At the DFT-PBEsol level, rhombohedral CsKGe<sub>2</sub>I<sub>6</sub> in R3m (remark: doubtful: the cell and its end members may not have kept one structure) shows an energy of mixing from CsGeI3 and KGeI3 in the R3m structure of 0.596 meV/atom.